- NiSn$_{3}$ [P6$_{3}$/m, no. 176]: r2SCAN electronic density of states near the Fermi level (within about 0.2 eV) 0.362 states/eV per atom
- beta-Ga$_{2}$Se$_{3}$ [Cc, no. 9], Ni$_\text{Ga}$ center (site 2 of 2), dopant: Ni, 25%: revTPSS calculated largest eigenvalue gap in the neighborhood of the Fermi level 0.907 eV, calculated occupied-unoccupied gap 0.000 eV [measured: undoped Ga2Se3 (β, Cc): band gap 2.04 eV (77 K, indirect, electroabsorption)]
- monoclinic Tl2SeSO4F2 [Pm]: HSE06+BSE electron–hole binding energy of the lowest direct excitonic state 1.435 eV, spectral position of the lowest-energy bright exciton 3.037 eV, refractive index at 589 nm including excitonic effects 1.951
- SrCaCr$_{2}$O$_{8}$ [I-4m2, no. 119], (1 0 0) slab, 11.1 Å thick: r2SCAN+rVV10 CBM depth below vacuum 4.9 eV
- Co$_{2}$CuSi$_{2}$ [P4/mbm, no. 127], As$_\text{Si}$ center, site fraction 1/12: r2SCAN length of lattice vector a 6.575 Å, unit-cell edge length c 2.577 Å, average distance from the dopant site to its 11 nearest neighbors 2.473 Å, relative change in mean atomic volume 1.107 %
- AlBP$_{2}$ [Pmn2$_{1}$, no. 31], In$_\text{Al}$ center, site fraction 1/8: PET-OMat-S (machine-learned potential) energy of substitution 1.3 eV
- Hf$_{3}$Fe$_{2}$Ni [P4/mmm, no. 123], neutral V$_\text{Hf}$ center (next to 8 Fe), 24-atom host supercell: HSE06 electronic density of states near the Fermi level (within about 0.4 eV) 0.458 states/eV per atom
- Ca4Pd2N [I4/mmm]: PET-OMat-S (machine-learned potential) (remark: without LO-TO splitting) maximum zone-center phonon frequency (no LO-TO splitting) 393 cm⁻¹